Calculated properties

At the HSE06 level, LiVTe2 [P6_3/mmc] (keeping the LiNbTe2 lattice) (remark: without LO-TO splitting) shows a highest phonon wavenumber at q = 0 (without LO–TO splitting) of 314 cm⁻¹. According to GAM, LiRh2Mg [Fm-3m] has a wavenumber of the lowest-lying optical phonon at the Brillouin zone centre (negative if imaginary) of 138.4 cm⁻¹.